r2SCAN meta-GGA predicts that a (1 0 1)-oriented tetragonal InGaTe surface [I41md] has an E_surf of 0.35 J m-2. r2SCAN meta-GGA gives the (111) surface of Ta7Mo5 [P4/mmm] an E_surf of 2.90 J m-2. r2SCAN meta-GGA predicts that the (101) surface of SrPb2O3 [Pnma] has an E_surf of 0.38 J m-2. r2SCAN meta-GGA gives the (105) surface of MnFe8 [I4/mmm] an E_surf of 2.46 J m-2. r2SCAN meta-GGA gives a (2 1 1)-oriented tetragonal Ti4Ni4Ge7 surface [I4/mmm] (without spin polarization) an E_surf of 1.51 J m-2. DFT (PBEsol) predicts that a (0001)-oriented rhombohedral La2N surface [R-3m] has an E_surf of 0.53 J m-2. RPBE predicts that a (3 3 1)-oriented cubic NiGeSi surface [F-43m] (without spin polarization) has an E_surf of 0.80 J m-2. r2SCAN meta-GGA gives a (1 1 1)-oriented cubic Ti3SnO surface [Pm-3m] an E_surf of 1.22 J m-2. r2SCAN meta-GGA predicts that a (1 1 1)-oriented orthorhombic Mn2Ir surface [Cmmm] has an E_surf of 2.32 J m-2. r2SCAN meta-GGA gives a (1 0 1)-oriented orthorhombic Nd3CuGe2 surface [Pnma] an E_surf of 0.94 J m-2. r2SCAN meta-GGA gives a (1 1 0)-oriented tetragonal ZnGa2SiP4 surface [I-42m] an E_surf of 0.95 J m-2. r2SCAN meta-GGA predicts that the (111) surface of Sr2RuTaO6 [C2/m] has an E_surf of 1.42 J m-2. r2SCAN meta-GGA gives the (110) surface of Sr23ScHf4O32 [Cmmm] an E_surf of 0.54 J m-2. r2SCAN meta-GGA gives a (1 1 0)-oriented orthorhombic Ag7CuCr8Hf8S32 surface [Fmm2] an E_surf of 0.63 J m-2. r2SCAN meta-GGA gives a (1 0 0) slab of orthorhombic CsB3O5 (cesium triborate) [P212121] an E_surf of 0.26 J m-2. r²SCAN+rVV10 gives a (2 0 -3)-oriented monoclinic Ac5Te7 surface [C2/m] an E_surf of 0.61 J m-2. r²SCAN+rVV10 gives a (3 3 -1)-oriented monoclinic Li3GdBr6 surface [C2] an E_surf of 0.27 J m-2. r2SCAN meta-GGA gives a (3 1 1)-oriented cubic Cr2Ru surface [Fd-3m] an E_surf of 2.53 J m-2. r²SCAN+rVV10 gives a (1 1 0)-oriented orthorhombic Li2CdGeS4 surface [Pmn21] an E_surf of 0.45 J m-2. r2SCAN meta-GGA predicts that the (20-1) surface of thortveitite (Sc2Si2O7) [C2/m] has an E_surf of 1.23 J m-2. r2SCAN meta-GGA predicts that a (2 1 0)-oriented pyrochlore cadmium pyroniobate surface (remark: perhaps lowered by a distortion) has an E_surf of 1.34 J m-2. r2SCAN meta-GGA predicts that a (1 0 0)-oriented monoclinic GaGeO3 surface [C2/c] has an E_surf of 0.30 J m-2. DFT (PBEsol) predicts that a (1 0 1)-oriented monoclinic CoNi3Ge4 surface [Pm] (without spin polarization) has an E_surf of 1.75 J m-2. r2SCAN meta-GGA predicts that the (001) surface of VO2 [C2] has an E_surf of 0.58 J m-2.